First-principles data

Calculations on PrZn2P2 (P-3m1) with r2SCAN with the coupling to phonons yield a Sommerfeld coefficient γ in r2SCAN, with any correction for spin-orbit coupling of 6.05 mJ/(mol K²). Calculations on Mg3ZnS4 (Pmn21) with HSE yield a theoretical band gap of 4.29 eV. With perturbation theory (r2SCAN), we obtain for Sr3As4 (Fdd2) an electronic permittivity, as AMSET was given it of 9.6. With a fit to the RPA's screening (on r2SCAN's bands), we obtain for HfSiO4 (I4_1/amd) an inverse range of the screening of 1.48 Å⁻¹.